First-principles data

r2SCAN+rVV10 gives amorphous Hf72Si28 oxynitride with 17% N (remark: a learned potential made the glass) a volumetric mass density of 7.730 g/cc, a Young's modulus of 132 GPa, an average cation CN of 5.59, a mean nearest-neighbour bond distance of 2.026 angstrom and a ΔEf of -3.12 eV atom⁻¹.
r2SCAN+rVV10 predicts that melt-quenched amorphous IZO (In:Zn = 65:35) (remark: a learned potential made the glass) has a volumetric mass density of 6.551 g/cc, a Young's modulus of 99.6 GPa, an average cation CN of 5.14, a mean nearest-neighbour bond distance of 2.111 angstrom and a ΔEf of -1.70 eV atom⁻¹.
r2SCAN+rVV10 predicts that melt-quenched amorphous germanium-antimony-selenium (44 at.% Ge, 25 at.% Sb and 31 at.% Se) (remark: a learned potential made the glass) has a volumetric mass density of 5.165 g/cc, a Young's modulus of 36.8 GPa, a CN_avg of 3.20, a mean nearest-neighbour bond distance of 2.574 angstrom and a ΔEf of -0.00311 eV atom⁻¹.
r2SCAN+rVV10 predicts that melt-quenched amorphous silicon-tellurium (39 at.% Si and 61 at.% Te) (remark: a learned potential made the glass) has a volumetric mass density of 4.296 g/cc, a Young's modulus of 21.6 GPa, a CN_avg of 2.79, a mean nearest-neighbour bond distance of 2.519 angstrom and a ΔEf of 0.0265 eV atom⁻¹.
r2SCAN+rVV10 predicts that melt-quenched amorphous silver-sulfur (18 at.% Ag and 82 at.% S) (remark: a learned potential made the glass) has a volumetric mass density of 3.311 g/cc, a Young's modulus of 21.4 GPa, a CN_avg of 2.85, a mean nearest-neighbour bond distance of 2.334 angstrom and a ΔEf of 0.0861 eV atom⁻¹.
r2SCAN+rVV10 gives amorphous Si66Mg19Zr15 oxynitride with 12% N (remark: a learned potential made the glass) a volumetric mass density of 3.049 g/cc, a Young's modulus of 99.2 GPa, an average cation CN of 4.42, a mean nearest-neighbour bond distance of 1.819 angstrom and a ΔEf of -2.80 eV atom⁻¹.
r2SCAN+rVV10 gives melt-quenched amorphous antimony-selenium-sulfur (9 at.% Sb, 40 at.% Se and 51 at.% S) (remark: a learned potential made the glass) a volumetric mass density of 3.355 g/cc, a Young's modulus of 10.7 GPa, a mean nearest-neighbour bond distance of 2.294 angstrom and a ΔEf of 0.0586 eV atom⁻¹.
r2SCAN+rVV10 gives melt-quenched amorphous Si-Al-O (cation ratio Si:Al = 75:25) (remark: a learned potential made the glass) a volumetric mass density of 2.300 g/cc, a Young's modulus of 70.9 GPa, an average cation CN of 4.00, a mean nearest-neighbour bond distance of 1.648 angstrom and a ΔEf of -2.99 eV atom⁻¹.
r2SCAN+rVV10 predicts that amorphous Sn29Zn29In28Ge14 oxide (remark: a learned potential made the glass) has a volumetric mass density of 6.130 g/cc, a Young's modulus of 96.3 GPa, an average cation CN of 5.15, a mean nearest-neighbour bond distance of 2.041 angstrom and a ΔEf of -1.72 eV atom⁻¹.
r2SCAN+rVV10 gives amorphous Hf54Ti46 oxide (remark: a learned potential made the glass) a volumetric mass density of 7.067 g/cc, a Young's modulus of 130 GPa, an average cation CN of 6.06, a mean nearest-neighbour bond distance of 2.034 angstrom and a ΔEf of -3.53 eV atom⁻¹.
r2SCAN+rVV10 predicts that melt-quenched amorphous Si-Y-O (cation ratio Si:Y = 64:36) (remark: a learned potential made the glass) has a volumetric mass density of 3.434 g/cc, a Young's modulus of 85.3 GPa, an average cation CN of 4.91, a mean nearest-neighbour bond distance of 1.958 angstrom and a ΔEf of -3.28 eV atom⁻¹.
r2SCAN+rVV10 gives amorphous Sn49Ga40In11 oxide (remark: a learned potential made the glass) a volumetric mass density of 6.179 g/cc, a Young's modulus of 125 GPa, an average cation CN of 5.40, a mean nearest-neighbour bond distance of 2.022 angstrom and a ΔEf of -1.85 eV atom⁻¹.